| Crystal | Symmetry | Method | Remark | ΔE_mix vs. P4/mmm KLaSn2O6 and P4/mmm NaLaSn2O6 [meV per atom] |
|---|---|---|---|---|
| KNaLa2Sn4O12 | I4/mmm | DFT (r2SCAN) | doubtful: the cell and its end members may not have kept one structure | 0.375 |